MoO$_2$Br$_2$* → MoOBr$_2$* + O* on Mo(321) precovered with 12.6 NH/nm², 1.11 nm² cell / harmonic transition-state theory on optB88-vdW//rev-vdW-DF2 (remark: the same calculation in rev-vdW-DF2 missed its lab check on clean surfaces' barriers; the barrier may be far too high, as the top wasn't joined to the reactant; no saddle, as the path falls straight to the products; may be too fast, as any rise to the separated fragments isn't counted) / log10(reaction probability per collision from the gas) at 300 °C, site blocking by the layer ignored: 0.0
Rh(acac)3(ads) → Rh(acac)2(ads) + acac(ads) on acac-precovered Rh(111) (0.6 acac/nm²), 1.57 nm² cell, acac: acetylacetonate / harmonic transition-state theory on RPBE//rev-vdW-DF2 (remark: any barrier to entering the layer is left out; an earlier saddle may be higher; may be too fast, as any rise to the separated fragments isn't counted) / log10(reaction probability per collision from the gas) at 300 °C, site blocking by the layer ignored: -39.1
reaction Ru(C6H6)(chd)* → Ru(C6H6)* + chd* on Ru(10-15) precovered with 11.8 H per nm², 1.69 nm² cell, chd: 1,3-cyclohexadiene / harmonic transition-state theory on RPBE//rev-vdW-DF2 (remark: DFT didn't follow the whole path; may be too fast, as any rise to the separated fragments isn't counted) / log10(reaction probability per collision from the gas) at 300 °C, site blocking by the layer ignored: -13.2